Simulation summary

Calculations on Nb2Pd3Pt3 [C222] with HSE06 yield a volume per atom of 15.3 Å3/atom.
Calculations on TiNiSi4 [P4/mmm] (+0.8% biaxial strain in the (100) plane) with r²SCAN+rVV10 yield a volume per atom of 14.6 Å3/atom.
With r2SCAN, we obtain for MoFe2ScN [P4/mmm] (remark: not the ground state) a volume per atom of 12.8 Å3/atom.
With r2SCAN, we obtain for magnesium orthostannate (Mg2SnO4) [Pbam] a volume per atom of 11.1 Å3/atom.
With PBEsol, we obtain for ordered AlAs0.25P0.75 [P3m1] a volume per atom of 21.1 Å3/atom.
Calculations on Ti3Si4C7 [R3m] (-1% biaxial strain in the (10-10) plane) with r2SCAN yield a volume per atom of 11.3 Å3/atom.
With PBEsol, we obtain for ordered Mg0.5Zn1.5Pd [P6/mmm] a volume per atom of 15.8 Å3/atom.
With LDA, we obtain for BaCa2P2 [P-3m1] (+1.5% uniaxial strain along [11-20]) a volume per atom of 29.2 Å3/atom.
With r2SCAN, we obtain for ordered Mg0.25Cd0.25Zn0.5S [R3m] (-3.6% uniaxial strain along [11-20]) a volume per atom of 21.4 Å3/atom.
Calculations on A15 Mo3Ir (at 7.5 GPa) with r2SCAN yield a volume per atom of 15.0 Å3/atom.
Calculations on ordered NbSe0.75S0.25 [P-6m2] with r2SCAN yield a volume per atom of 17.4 Å3/atom.
Calculations on Ta5Fe [Cmmm] with HSE06 yield a volume per atom of 16.7 Å3/atom.
Calculations on ordered CuIn0.5Al0.5Se2 [I-42m] with LDA yield a volume per atom of 22.0 Å3/atom.
With BEEF-vdW, we obtain for HgZnSeTe [R3m] a volume per atom of 31.0 Å3/atom.
With AM05, we obtain for BaCoIn3 [Pm-3m] a volume per atom of 24.8 Å3/atom.
With vdW-DF2, we obtain for ordered CdSe0.5Te0.5 [P4/mmm] a volume per atom of 28.7 Å3/atom.
Calculations on CaCdSi [Cmcm] with r2SCAN yield a volume per atom of 23.5 Å3/atom.
Calculations on Hf3BN [R3m] with r²SCAN+D3(BJ)-ATM yield a volume per atom of 15.0 Å3/atom.
With PET-OMat-S (machine-learned potential), we obtain for Mg6CuAg [I4/mmm] a volume per atom of 19.8 Å3/atom.
Calculations on HfPtNiGa [P-6m2] with PET-OMat-S (machine-learned potential) yield a volume per atom of 16.0 Å3/atom.
Calculations on SrCuIn [C2/m] with HSE06 yield a volume per atom of 26.3 Å3/atom.
With r2SCAN, we obtain for Li2AgAsS4 [I-42m] a volume per atom of 20.8 Å3/atom.
With r²SCAN+D3(BJ)-ATM, we obtain for Mg2Lu3In [P-3m1] a volume per atom of 24.7 Å3/atom.
With PET-OMat-S (machine-learned potential), we obtain for MnCo2Pd [P4mm] (at 9 GPa) a volume per atom of 12.2 Å3/atom.